HSE06 with independent particles predicts that AgCuHgSiS4 [#82] has an ε∞ (HSE06-IPA) of 6.38 and a HSE06 absorption coefficient at 248 nm of 49.90 per μm.